Simulation summary

With r²SCAN+rVV10, we obtain for Ho2ErB6 in P6/mmm (remark: 4f moments left out) a magnetic moment of 0.00 μB per atom.

With r2SCAN, we obtain for Pd₂AlGe in #4 a compression modulus of 152 GPa.

With PBEsol, we obtain for YRu₅Al₇ in #44 an atomic volume of 15.4 Å3/atom.

With RPBE, we obtain for the (100) surface of A15 Mo3Ge in Pm-3n (slab: large) a RPBE adsorption energy of H of -0.72 eV, a RPBE adsorption energy of N of -1.10 eV and a RPBE adsorption energy difference E_ads(H) − E_ads(N) of 0.38 eV.

Calculations on Cs₂KHgInTeS₃ in #14 with r2SCAN yield a G of 6 GPa and a Young's modulus of 16 GPa.

With r2SCAN, we obtain for the (100) surface of Mg2Zr3N5 in C2/m a surface formation energy of 1.65 J/m2.

With r2SCAN, we obtain for La2OsSe in R-3m a formation energy per atom of -0.98 eV per atom.

Calculations on Ni(HCO₃)₂ in #14 with r²SCAN+U yield a G of 22 GPa and a Young's modulus of 57 GPa.